First-principles data

formula & space group & theory & remark & formation energy [eV per atom] \\
\hline
VFeAg2S4 & Amm2, no. 38 & DFT-PBEsol & not the ground state & -0.3 \\
InAuSb & R-3m, no. 166 & DFT-HSE06 & - & -0.1 \\
RbLiI2 & Immm & r2SCAN+D3(BJ)-ATM & doubtful: it includes the strain energy of another functional's geometry & -1.7 \\
Ag3Cu & Pm-3m, no. 221 & PBEsol+SOC & - & 0.1 \\